Simulation summary

Calculations on TiV4SiSb2 (I4/mcm) with r2SCAN yield a volume of 15.9 Å³/atom. Calculations on CdI2-type MnO2 with r2SCAN+U yield a formation energy of -1.78 eV/atom. Experimentally, MnO2 (pyrolusite, P42/mnm) has a formation enthalpy of -520.03 kJ/mol, or -1.7966 eV/atom (298 K). Calculations on Co4LuB (P6/mmm, #191) (spin-paired calculation) with r2SCAN yield a density of 10.14 g/cm³, a cohesive energy of 5.01 eV/atom and a states at Fermi level of 1.062 per eV per atom. With r2SCAN+U, we obtain for CsCoF5 (P4/m) (remark: the magnetic order is undecided) a largest atomic moment of 0.81 μB, a magnetisation of 0.00 T and a lead of parallel spins over the best other order of 0.0 meV per magnetic atom. Calculations on BeB5P3 (R3m, #160) with PBE yield a net magnetic moment of 0.00 μB/atom. Calculations on BiLa4O4I (C2/m, #12) with HSE06 yield a calculated band gap of 0.56 eV. Calculations on BeBaAsH (P3m1, #156) with PBE yield a formation energy of -0.69 eV/atom. Calculations on Bi2YNaK2 (P-4m2, #115) with HSE06 yield a calculated least direct gap of 1.52 eV. With PBE, we obtain for GdMg6 (R-3m) a largest atomic moment of 7.15 μB, a magnetisation of 0.00 T, a size of the spin polarisation at Fermi level of 0.0 % and a lead of parallel spins over the best other order of -15 meV per magnetic atom. Calculations on Cr2Mn2CuO8 (C2/m, #12) with r2SCAN yield a volume of 9.9 Å³/atom. Calculations on BeSnF4 (P21/m) with rev-vdW-DF2 yield a calculated least direct gap of 4.62 eV. With HSE06, we obtain for CuN3 (I41/amd) a calculated band gap of 2.35 eV. In experiments on CuN3 (I41/a), the band gap is 4.17 eV.